r²SCAN predicts that Ca₇SrBa₂ (space group Cmmm) has a log moment slope with log volume of -0.11 and a hydrostatic bulk modulus of 12.9 GPa.